Simulation summary

baddeleyite (ZrO$_{2}$), interstitial F atom (F$_{\mathrm{i}}$), M$_{tot}$ = 1 μ_B at q = 0, M$_{tot}$ = 0 μ_B at q = -1, metastable state at q = 0 / hybrid DFT (HSE06) / configuration coordinate displacement ΔQ for the 0/-1 transition: 2.79 amu^½ Å / maximum atomic displacement between charge states 0 and -1: 0.26 Å
β-Si3N4 (P63/m), B on Si's site next to interstitial H, net spin 1 μB at charge -1 and 0 μB at charge -2, in a metastable form at charge -1 / DD-r²SCAN (remark: it has rearranged away from the named sites; one charge is never the lowest (negative U); the pair isn't bound at some charges) / configuration coordinate displacement ΔQ for the -1/-2 transition: 1.00 amu^½ Å / maximum atomic displacement between charge states -1 and -2: 0.11 Å
wurtzite GaN (P6$_{3}$mc, hexagonal), Ge replacing N (GeN), M$_{tot}$ = 0 μ_B at q = +5, M$_{tot}$ = 1 μ_B at q = +4, metastable state at q = +5 / DD-r²SCAN (remark: it has rearranged away from the named sites; the same atoms are lower as another defect; one charge is never the lowest (negative U); an unsure charge correction) / configuration coordinate displacement ΔQ for the +5/+4 transition: 2.43 amu^½ Å / maximum atomic displacement between charge states +5 and +4: 0.17 Å
monoclinic HfO$_{2}$ (P2$_{1}$/c, monoclinic), As replacing Hf (AsHf), M$_{tot}$ = 1 μ_B at q = 0, M$_{tot}$ = 0 μ_B at q = -1 / hybrid DFT (HSE06) (remark: one charge is never the lowest (negative U)) / configuration coordinate displacement ΔQ for the 0/-1 transition: 2.26 amu^½ Å / maximum atomic displacement between charge states 0 and -1: 0.24 Å
wurtzite AlN (P63mc), vacancy of Al, net spin 3 μB at charge 0 and 2 μB at charge -1 / HISS / configuration coordinate displacement ΔQ for the 0/-1 transition: 1.24 amu^½ Å / maximum atomic displacement between charge states 0 and -1: 0.12 Å
C vacancy near the interface of SiO2 on 4H-SiC(11-20), 0.8 Å into the 4H-SiC from interface 2, at a site bonded to 1 O + 3 Si / hybrid DFT (HSE06) (remark: one site in one model; a metastable level; a charge may be bound only by the small cell; an unsure charge correction; this method missed its lab check; includes rebonding) / configuration coordinate displacement ΔQ for the -2/-3 transition: 8.5 amu^½ Å
diamond cubic Si, pair made of Sb on a lattice site and an interstitial N atom (Sb$_{\mathrm{Si}}$–N$_{\mathrm{i}}$), M$_{tot}$ = 0 μ_B at q = +2, M$_{tot}$ = 1 μ_B at q = +1 / HISS / configuration coordinate displacement ΔQ for the +2/+1 transition: 1.71 amu^½ Å / maximum atomic displacement between charge states +2 and +1: 0.29 Å
ordered Hf$_{0.5}$Zr$_{0.5}$O$_{2}$ (Pc, monoclinic), Ga replacing Hf (GaHf), M$_{tot}$ = 1 μ_B at q = 0, M$_{tot}$ = 0 μ_B at q = -1 / DD-r²SCAN (remark: the same atoms are lower as another defect) / configuration coordinate displacement ΔQ for the 0/-1 transition: 3.30 amu^½ Å / maximum atomic displacement between charge states 0 and -1: 0.22 Å